{"formula": "HfPt2Ni", "sg": "P4/mmm", "xc": "SOGGA", "electronic DOS in a window of about ±0.4 eV centered on the Fermi energy [states/eV per atom]": 0.261}
{"formula": "NbW2CN2", "sg": "Amm2", "xc": "r²SCAN", "electronic DOS in a window of about ±0.4 eV centered on the Fermi energy [states/eV per atom]": 0.294}
{"formula": "VMo", "sg": "Fd-3m", "xc": "PET-OMAD-S (machine-learned potential)", "incompressibility [GPa]": 215}
{"formula": "Rh2Ni3", "case": "(001) film, about 13 Å thick ({110} on the underlying cubic axes), with Cu for the outermost Ni", "xc": "GGA-PBEsol", "total magnetic moment per atom [μ_B/atom]": 0.25}
{"formula": "Sc6In2N (111)", "sg": "Fm-3m", "case": "10.3 Å slab", "xc": "HSE", "remark": "doubtful: it includes the strain energy of another functional's geometry", "E_surf [J/m²]": 1.22}
{"formula": "Ba2Zn2AsSbF2", "sg": "P4mm", "case": "neutral zinc-site vacancy, 32-atom cell, chemical potentials of the pure elements", "xc": "GGA-PBEsol", "remark": "doubtful", "formation enthalpy [eV]": 1.17}
{"formula": "Ge3Si3N8", "sg": "P3", "case": "tin-on-germanium substitution (site 1 of 2), 1-in-6 replacement", "xc": "r²SCAN", "lattice parameter a [Å]": 8.037, "c lattice constant [Å]": 5.852, "average distance from the impurity site to the 4 nearest atoms [Å]": 1.997, "relative variation of the volume per atom [%]": 2.518}
{"formula": "Bi2Te3-type In2Te3", "sg": "R-3m", "case": "Y substituting for In, 1 in 14", "xc": "r2SCAN+rVV10", "remark": "doubtful: the cells may differ in a second way, such as a distortion that only some of them made, so their differences needn't come from the stated change", "ΔE_sub [eV]": -2.96}
{"formula": "Rh3Co4", "sg": "R3m", "xc": "MACE-MPA-0 (machine-learned potential)", "incompressibility [GPa]": 221}
{"formula": "ZnWO4", "sg": "P2/c", "case": "Re substituting for W, 1 in 4", "xc": "optB86b-vdW", "total spin moment ms of the cell [μB]": 0.999, "maximum atom-resolved spin moment [μB]": 0.628}
{"formula": "Y3Te2Se (110)", "sg": "I4/mmm", "case": "8.9 Å slab", "xc": "r2SCAN+SOC", "electron work function [eV]": 2.59}
{"formula": "Al2GeS", "sg": "I-42d", "xc": "EV93", "mean electronic dielectric constant ε∞": 9.182, "orientationally averaged refractive index in the long-wavelength limit": 3.030}